First-principles data

| formula | space group | method | ΔEf [eV per atom] | lab value |
|---|---|---|---|---|
| rutile niobium(IV) oxide | - | SevenNet-l3i5 (machine-learned potential) | -2.40 | formation enthalpy -190.9 kcal/mol (tetragonal, TiO2 type, 298 K) |
| NbHfBa2O6 | P4/mmm | r²SCAN | -3.36 | - |
| Sn4Cu3Au | C2 | PET-MAD-S 1.6 (machine-learned potential) | -0.02 | - |
| Bi3Sr | Pm-3m | PW91 | -0.51 | - |